Simulation summary

rock salt AlN with Zn on 4.17% of the cation sites and Ge on 4.17% of the cation sites, stress-free, one quasi-random Al44Zn2Ge2N48 cell
functional: r²SCAN+rVV10
mean q_B(Al): 2.54 e
mean q_B(Ge): 2.20 e
mean q_B(Zn): 1.22 e
mean q_B(N): -2.47 e

aluminum-doped HfO2, antipolar orthorhombic phase (Pbca), 12.5% of cation sites doped, 3.12% of oxygen sites vacant as compensation, lattice-matched to the polar phase's (001) plane under -2% biaxial strain, own minimum-energy orientation, cation disorder from a single Hf28Al4O62 SQS
functional: r²SCAN+rVV10
mean q_B(Al): 2.60 e
mean q_B(Hf): 2.72 e
mean q_B(O): -1.39 e